According to DFT-r2SCAN, Ba3V6O17(O2) (space group P1) has an elastic modulus (E) of 64 GPa.
At the DFT-r2SCAN level, CsY3Ru8Ge4Si2As2 (space group P4/mmm) shows an elastic modulus (E) of 128 GPa.
According to DFT-r2SCAN, Pd30Rh6Te23 (space group P1) has an elastic modulus (E) of 77 GPa.
At the DFT-r2SCAN level, TiTa11WSi3B14 (space group Pmmn) shows an elastic modulus (E) of 530 GPa.
According to r2SCAN+rVV10, Mg4W3Mo2N10H2 (space group P63/mmc) has an elastic modulus (E) of 344 GPa.
At the r2SCAN+U+rVV10 level, Co16MoO4(TeO6)4(TeO3)3 (space group P1) shows an elastic modulus (E) of 77 GPa.
According to DFT-r2SCAN, La8LuSc7SbAsSe12S8Br2 (space group P1) has an elastic modulus (E) of 87 GPa.
At the DFT-r2SCAN level, Sc6V24C25 (space group C2/m) shows an elastic modulus (E) of 393 GPa.
At the DFT-r2SCAN level, LiMgSn2Ta3WO16 (space group P-421m) shows an elastic modulus (E) of 217 GPa.
At the r2SCAN+U level, Ca3V17O20 (space group R-3m) shows an elastic modulus (E) of 268 GPa.
According to r2SCAN+rVV10, As7Cl3 (space group P-3) has an elastic modulus (E) of 31 GPa.
According to r2SCAN+rVV10, Cs6Pb5InBr18 (space group P-1) has an elastic modulus (E) of 18 GPa.
At the DFT-r2SCAN level, SrSn3Nb8O24 (space group P1) shows an elastic modulus (E) of 144 GPa.
According to DFT-r2SCAN, Tc6CoIr3 (space group P21/m) has an elastic modulus (E) of 481 GPa.
According to r2SCAN+U, La16CuNi7O32 (space group P-1) has an elastic modulus (E) of 176 GPa.
At the DFT-r2SCAN level, Ta6Ru6AsTe23 (space group Cm) shows an elastic modulus (E) of 40 GPa.
At the DFT-r2SCAN level, Zr10Ni4Pt6In6Sb3Te (space group P1) shows an elastic modulus (E) of 149 GPa.
According to DFT-r2SCAN, AgMg8Cd7Te16 (space group Pm) has an elastic modulus (E) of 27 GPa.
At the DFT-r2SCAN level, Ca2Cd15Al2Si6O32 (space group P-1) shows an elastic modulus (E) of 104 GPa.
According to r2SCAN+U, GdFe15InSi15O48 (space group P1) has an elastic modulus (E) of 115 GPa.
At the DFT-r2SCAN level, Ni18ZnGa11Al6 (space group Pm) shows an elastic modulus (E) of 158 GPa.
At the DFT-r2SCAN level, PtIn (space group P63/mmc) shows an elastic modulus (E) of 91 GPa.
At the DFT-r2SCAN level, Ca9CdO10 (space group C2/m) shows an elastic modulus (E) of 191 GPa.
According to DFT-r2SCAN, La6Nd4Ir23 (space group C2/m) has an elastic modulus (E) of 175 GPa.